Calculated properties

According to r2SCAN+rVV10, tetragonal (P42/nmc) Hf0.5Zr0.5O2 with Ca on 3.12% of the cation sites, compensating vacancies on 1.56% of the O sites and uncompensated vacancies on 3.12% of the O sites (stress-free, one quasi-random Zr16Hf15CaO61 cell) has a CN_eff(O) of 3.4 and an average bond length lav of O of 2.146 Å.
According to HSE06 ΔSCF, an Al atom (bonded to 5 O at 1.81 to 1.94 Å; 5.3 Å into the amorphous Al2O3 from the interface) in a stack of ZnO(112̄0) capped with amorphous Al₂O₃ (remark: atoms' shifts narrowly missed their lab check; one small model of the interface; the frozen core made Al's shifts 12% off in test molecules) has an Al 2p chemical shift from the average binding energy in the bulk-like region of the amorphous Al₂O₃ of 0.02 eV.
At the DFT (r2SCAN) level, hcp-Ru STGB (101̄1)[12̄10] with Mg solute (one solute atom per 0.66 nm²) (remark: only its sign was checked against measurements) shows a Δ(2γ_int) per solute atom in the Rice-Wang model, solute in the as-cleaved position (negative = embrittling) of -1.21 eV and a ΔW_sep (solute at its as-cleaved surface site) of -0.29 J/m2.
According to HSE06+rVV10 on r2SCAN+rVV10 geometries, a lone Rh atom on free-standing graphene with a single C vacancy, strained by +6% biaxially (remark: not checked against measurements; leaving the opening costs more) has an energy barrier for passing through the monolayer from the landing site of 1.52 eV.
At the LAK ΔSCF on r2SCAN geometries level, a Zn atom (with a share of the trapped electrons; neighbours O at 1.94, 1.96 and 2.12 Å; nearest metal In at 2.57 Å; 2.65 Å from the defect) at interstitial H (charge -1; as a hydroxyl; nearest metals Ga at 2.5 Å, Ga at 2.6 Å, Zn at 2.6 Å, In at 2.8 Å and Ga at 2.8 Å) in amorphous In-Ga-Zn-O (In:Ga:Zn = 1:2:1) (remark: not checked against measurements; a learned potential made the glass; it may ionize in a larger cell; metals trap two of the electrons, and in HSE06 such forms are almost never as stable as charge +1; without the cell's charged background, about 0.2 eV higher per unit of positive charge) shows a Zn 2p core-level binding energy shift relative to the Zn average in the defect-free film of -0.66 eV.
According to rev-vdW-DF2, hexagonal MoS₂ (P6₃/mmc) (2H polytype, in tension along [2-1-10], other stresses relaxed) (remark: the structure may change to another form before the highest stress) has a tensile stress (true) at 15% extension of 15.6 GPa, a tensile stress (true) at 15.3% extension of 15.8 GPa, a tensile stress (true) at 15.6% extension of 16.1 GPa, a tensile stress (true) at 15.9% extension of 16.0 GPa, a tensile stress (true) at 16.2% extension of 16.3 GPa and a tensile stress (true) at 16.6% extension of 16.3 GPa.
At the HSE06 ΔSCF on r2SCAN+rVV10 geometries level, a surface O atom (bonded to H and Al, and to Ta of the adsorbate; 0.6 Å below the adsorbate-free surface's top heavy atom) beside reacted Ta(NMe2)5 (turned into C10H31N5Ta (with H from the slab, on O)) on amorphous Al₂O₃ surface with OH at an areal density of 7.2 nm⁻² (coverage 0.45 per nm²) (remark: its lab check passed, but had no case like this; one small patch, and a learned potential made the glass; the surface is metastable, as it has a lower form; other products may be lower) shows a BE(O 1s) relative to E_vac of the surface prior to adsorption (single-line experimental calibration) of 536.80 eV and an O 1s chemical shift referenced to the substrate's own O 1s line of 0.81 eV.
At the hybrid DFT (HSE06) level, PbTa3S6 (P63/mcm) (r2SCAN structure) shows a resistivity–mean free path product for transport along a, constant-λ approximation of 26.6 ×10⁻¹⁶ Ω m², a ρ₀λ product along c (constant mean free path approximation) of 513 ×10⁻¹⁶ Ω m² and a resistivity-mean free path product ρλ in the constant-λ approximation (from the orientationally averaged conductivity) of 38.9 ×10⁻¹⁶ Ω m².
According to transition-state theory on r2SCAN+rVV10, H2O adsorbed on a full inhibitor layer of butanal (bound by butanal + H* → C4H9O*; 3.0 per nm²) on hydroxylated monoclinic ZrO₂(1̄11) facet bearing 4.5 bridging OH groups per square nanometer (1.33 nm² cell, gas at 10 Pa) (remark: this method missed its lab check on layers' densities and losses) has a log10 of the equilibrium site occupancy (fraction of sites) by the intact molecule at 250 °C, neglecting reactions of -0.5.
At the DFT (PBEsol) level, Gd- and F-doped o-ZrO₂ (Pca2₁), Gd on 6.25% of cation sites and F on 3.12% of anion sites (stress-free, one quasi-random Zr30Gd2O62F2 cell, single domain, axis 1 the long one and 3 along the polarization as counted from fluorite) (remark: not checked against measurements) shows a C11 of 345 GPa, a C22 of 365 GPa, a C33 of 358 GPa, a C23 of 126 GPa, a C13 of 111 GPa and a C12 of 141 GPa.
At the rev-vdW-DF2 on r2SCAN+rVV10 geometries level, one NH3 molecule in low-density non-crystalline SiO₂ (at one cell's bottleneck, centred 2.79 Å from the nearest atom of the undisturbed glass, closest contact H to O 2.28 Å) (remark: not checked against measurements; the glass is a bond-switching model; what the saddle joins is unconfirmed; the top is approximate, as no saddle converged) shows an activation energy for permeation, from the gas phase to the top of the easiest path through the glass of -0.17 eV and a bottleneck energy of the easiest diffusion path through the glass, relative to the most stable site of 0.84 eV.
At the PBEsol + Boltzmann transport with a constant relaxation time level, orthorhombic Zr₃Cu₄Si₄ (Immm) (r2SCAN structure, axes a < b < c) (remark: the same calculation in r2SCAN missed its lab check on Hall coefficients for a constant mean free path) shows a weak-field ordinary Hall coefficient at 295 K with the magnetic field along the a axis of -0.618 ×10⁻¹⁰ m³/C, a low-field ordinary Hall constant at 295 K for a field applied along the b direction (positive if hole-like) of 4.04 ×10⁻¹⁰ m³/C, an ordinary Hall resistivity per unit field ρH/B at 295 K for weak B along c (negative for electron-like conduction) of 7.99 ×10⁻¹⁰ m³/C and a directional mean of the ordinary Hall coefficient for ωcτ ≪ 1 at 295 K (RH < 0 for electrons) of 3.80 ×10⁻¹⁰ m³/C.
At the PBEsol on r2SCAN+rVV10 geometries level, H substituting for O at the 180° domain wall on (100) in ferroelectric orthorhombic (Pca2_1) Hf₀.₅Zr₀.₅O₂ (with the tetragonal pattern reversed and the polar layers in register, cations ordered in planes that alternate along c, charge +1, defect at (0.25, 0.75, 0.25) of the non-polar parent's cell, 3-fold O site, one defect per 51 Å² of wall) (remark: not checked against measurements; the two domains differ here, though by symmetry they shouldn't; uncorrected for its images' field, which can attract the wall) shows an absolute energy difference between the two domains of 0.052 eV.
According to harmonic transition-state theory on rev-vdW-DF2, cyclo[CCHCHCHCHCH]_ad + O_ad → cyclo[CCCHCHCHCH]_ad + OH_ad on the (111) surface of Ir (remark: this method missed its lab check on barriers) has a log10 of the forward rate coefficient in s⁻¹ per surface site at 200 °C, for unit coverages of the reactants of -2.8, a log10 of the forward rate coefficient in s⁻¹ per surface site at 300 °C, for unit coverages of the reactants of 0.1, a log10 of the forward rate coefficient in s⁻¹ per surface site at 400 °C, for unit coverages of the reactants of 2.1 and a log10 of the reverse rate constant in s⁻¹ at 300 °C, per site at unit coverages of 3.1.
According to transition-state theory on rev-vdW-DF2//r2SCAN+rVV10, the reaction Ta(NMe2)5 → C10H29N5Ta* + H* (by C-H scission; Ta(NMe2)5 = pentakis(dimethylamido)tantalum) on Cu(111) (clean surface) (0.88 nm² cell, gas at 10 Pa) (remark: this method missed its lab check on sticking probabilities; assumes that the H is carried off; crowded by its periodic images) has a log10 of the net rate per site in s⁻¹ at 150 °C, ignoring competing reactions of 3.2, a log10 of the net rate per site in s⁻¹ at 250 °C, ignoring competing reactions of 2.3, a log10 of the net rate per site in s⁻¹ at 350 °C, ignoring competing reactions of 1.7 and a log10 of the net rate per site in s⁻¹ at 450 °C, ignoring competing reactions of 1.2.
According to DFT (r2SCAN), tetragonal LaRuSi₃ (I4mm) (r2SCAN structure) has a vF (Fermi-surface average) of 6.33 ×10⁵ m/s.
At the B2GP-PLYP-D3(BJ)//ωB97X-D3(BJ) level, the gas-phase dissociative ionization e⁻ + Hdmamp → CH2NMe2⁺ + (CH3)2COH + 2 e⁻ (parent molecule: 1-dimethylamino-2-methyl-2-propanol) (remark: this method's mean absolute error is over its lab check's limit) shows a reaction threshold energy from thermochemistry at 0 K of 8.60 eV.
At the rev-vdW-DF2 level, adsorbed CH₃CH₂CH on ε-TaN(101̄1) (N termination) shows a d(C_ads–Ta_surf), shortest of 2.15 Å, a d(H_ads–Ta_surf), shortest of 2.10 Å, a maximum C–H bond distance in the adsorbate of 1.15 Å and a longest C–C bond in the adsorbed species of 1.54 Å.
According to PBEsol on r2SCAN geometries, Y on Ni's site in NiSi (Pnma) (rich limits set by the pure elements or spontaneous vacancies, ignoring other compounds) (remark: not checked against measurements) has a solution energy of Y under Ni-rich conditions, relative to bulk Y of 3.57 eV and a solution energy of Y under Si-rich conditions, relative to bulk Y of 2.39 eV.
According to DFT (r2SCAN), t-Hf₀.₅Zr₀.₅O₂:Gd (P42/nmc) with 6.25% Gd on the cation sublattice and 1.56% charge-compensating V_O on the O sublattice (stress-free, one quasi-random Hf15Zr15Gd2O63 cell) (remark: not checked against measurements; the tetragonal cell is distorted, and is tetragonal only on average; the cell is held, and may deform if free) has a mean electronic dielectric constant of 4.84.
According to transition-state theory on PBE0-D3(BJ), the gas-phase reaction AsH3 + HF → AsH2F + H2 (remark: not checked against measurements; the barrier from the reactants' complex may be much higher) has a log10(k′/s⁻¹), with k′ the pseudo-first-order rate constant at 100 Pa co-reactant and 200 °C of -19.9, a log10(k′/s⁻¹), with k′ the pseudo-first-order rate constant at 100 Pa co-reactant and 300 °C of -15.6 and a log10(k′/s⁻¹), with k′ the pseudo-first-order rate constant at 100 Pa co-reactant and 400 °C of -12.7.
According to ωB97X-D3(BJ), gaseous GeMe2Cl⁺ (singlet, cation of: chlorodimethylgermanium) has a Ge Hirshfeld charge of 0.71 e, a Hirshfeld group charge of each methyl ligand of 0.14 e and a Cl Hirshfeld charge of 0.02 e.
At the CCSD(T)//PBE0-D3(BJ) level, the gas-phase reaction YH3 + NH3 → YH2(NH2) + H2 (remark: not checked against measurements) shows a ΔrH(298 K) of -115.5 kJ mol⁻¹.
At the DFT (PBEsol) level, the Σ27 (115)[1-10] symmetric tilt grain boundary in diamond-cubic C (remark: from thin grains and few k-points, so it can be tenths of an eV off; a lower structure may exist) shows a calculated bandgap of 4.25 eV.
According to B2GP-PLYP-D3(BJ)//ωB97X-D3(BJ), the gas-phase ion-pair formation e⁻ + nOctSH → CH3CH2CH2CH2CH2CH2CH2CH2⁺ (rearranged) + SH⁻ + e⁻ (parent molecule: 1-octanethiol) (remark: not checked against measurements) has a reaction threshold energy from thermochemistry at 0 K of 7.68 eV.
At the DFT (r2SCAN) level, a Ga atom (bonded to 5 O and 1 H; to 6 O without the defect; 2.07 Å from the defect) at an O vacancy holding one H (charge -1; as H on metal; the missing O was bonded to 2 In, 1 Ga and 1 Zn; nearest metals Zn at 1.6 Å, Ga at 2.2 Å, In at 2.4 Å, Ga at 3.1 Å and In at 3.3 Å) in non-crystalline InGaZnO₄ (remark: not checked against measurements; a learned potential made the glass; metals trap two of the electrons, and in HSE06 such forms are almost never as stable as charge +1; without the cell's charged background, about 0.2 eV higher per unit of positive charge; with the core hole its sign may differ) shows a Ga 1s binding energy shift in the initial-state approximation, relative to the Ga mean in the pristine film of -0.30 eV and an initial-state Ga 1s core-level binding energy shift relative to the same atom in the defect-free structure of 0.17 eV.
According to r2SCAN-D4//ωB97X-D3(BJ), the gas-phase dissociative ionization e⁻ + CuCl(NCMe) → CuCl⁺ + MeCN + 2 e⁻ (NCMe: acetonitrile) (remark: not checked against measurements) has a reaction threshold energy from thermochemistry at 0 K of 11.92 eV.
According to r2SCAN+rVV10 on r2SCAN geometries, one impact of a neutral 15 eV Ar atom on Si(100)-(2×1), with one Br on each dimer atom (incident along the normal, aimed at a point 0.1 Å from the middle of the widest gap between the top atoms, on a line that passes 1.90 Å from Si 1.2 Å below the top and 0.15 Å from Si 2.5 Å below the top, slab at 0 K) (remark: not checked against measurements; a longer run might end differently; one trajectory, not a mean; too near zero to tell its sign) has a lasting energy change (of the relaxed slab holding the Ar and whatever left it, at rest, over the untouched slab and the free projectile) of -0.13 eV.
According to r2SCAN+rVV10, the reaction HfCl4 → HfCl3* + Cl* at a full inhibitor layer of isopropanol (bound by iPrOH → C3H7O* + ½ H2; 4.0 per nm²) on W(110) (clean surface) (1.48 nm² cell) (remark: the inhibitors move aside, over an unknown barrier) has a d(Hf–Cl) of the reacting pair at the TS of 3.16 Å and a d(Cl–W) of the reacting pair at the TS of 2.62 Å.
At the ωB97M-V without VV10//ωB97X-D3(BJ) level, gaseous WO2(OH) (name: hydroxodioxotungsten) shows a permanent dipole moment of 3.97 D.
According to harmonic transition-state theory on optB88-vdW//rev-vdW-DF2, the conversion of adsorbed Al(CH₃)₂Cl and adsorbed IrCl(CO)₃ into adsorbed Al(CH₃)₂Cl₂ and adsorbed Ir(CO)₃ on Al/Ir-terminated IrAl(110) (remark: the same calculation in rev-vdW-DF2 missed its lab check on barriers; only an estimate, as no saddle converged; further bonds break past the saddle) has a log10 of the forward rate coefficient in s⁻¹ per surface site at 200 °C, for unit coverages of the reactants of -1.4, a log10 of the forward rate coefficient in s⁻¹ per surface site at 300 °C, for unit coverages of the reactants of 1.0, a log10 of the forward rate coefficient in s⁻¹ per surface site at 400 °C, for unit coverages of the reactants of 2.7 and a log10 of the reverse rate constant in s⁻¹ at 300 °C, per site at unit coverages of 0.8.
According to DD-RSH-CAM, cobalt in an interstitial position (Coᵢ) in Ge-I (remark: this charge state isn't settled) has a distance between Co and its nearest neighbor Ge in the +1 charge state of 2.48 Å.